Computed values

- amorphous SiO2 with 4.1 OH per nm², etch step (*O)2SiF2 + CF2(g) → (*O)SiF2-CF2-*O (CF2 inserting into the Si-O back bond; once the site has reacted with 1 HF), at a site with one Si that starts bonded to F at 1.57, F at 1.58, O at 1.59 and O at 1.61 Å, whose 1.61 Å bond breaks, 1.45 nm² cell: HSE06-D3(BJ)//r²SCAN+rVV10 (remark: one patch of a glass that a learned potential made; one site of one small amorphous model; the surface is metastable, as it has a lower form) calculated thin-slab energy gap before the reaction step, taking surface states into account 7.41 eV, highest occupied level of the slab relative to the vacuum level before reaction -8.98 eV, E_LUMO − E_vac of the slab before reaction -1.57 eV, calculated HOMO–LUMO gap of the thin slab with the reaction products adsorbed, including surface states 7.40 eV
- InGaZnO4 in a low-density amorphous state at 4.75 g/cm³, O atom (bonded to 2 In and 1 Ga at 1.82 to 2.31 Å), defect-free, melt-quenched sample 1: DFT-r2SCAN (remark: such values missed their lab check; a learned potential made the glass) ¹⁷O quadrupole coupling constant (C_Q) 4.77 MHz, EFG asymmetry parameter η 0.15